DFT results

r2SCAN gives the Ga-H pair (Ga_Mg–H_i) in MgO (q = 0) an average Bader charge of 2 Mg atoms 4.0 Å from the defect center of 1.66 e.